{"formula": "Ba2SnAs2", "sg": "P21/c", "xc": "DFT-HSE06", "calculated electronic band gap [eV]": 0.81}